Calculated properties

## tiemannite (mercuric selenide)
SCAN results
formation energy from the elements: -0.19 eV/atom
measured: formation enthalpy = -43.3 kJ/mol

## cubic silicon hexaboride
B3LYP results
formation energy from the elements: 0.45 eV/atom
measured: SiB6 (phase not stated): formation enthalpy = -122 kJ/mol

## LaB4 (P4/mbm)
revPBE+D3 results
formation energy from the elements: -0.62 eV/atom

## GdRh2Si2 (I4/mmm)
optB88-vdW results
formation energy from the elements: -1.05 eV/atom

## rock-salt SrS (Fm-3m)
MACE-MPA-0 (a learned potential that was trained on PBE), at its own relaxed structure and not DFT's results
formation energy from the elements: -2.14 eV/atom
measured: formation enthalpy = -108.3 kcal/mol (298 K)

## BGSe (Pc)
r2SCAN0 results
formation energy from the elements: -1.13 eV/atom

## Cs2Ba3(P2O7)2 (P2_12_12_1)
revTPSS results
formation energy from the elements: -2.65 eV/atom

## Ba6Al4(B6O13)(B6O14)(BO3)2 (P-1)
revPBE+D3 results
formation energy from the elements: -2.69 eV/atom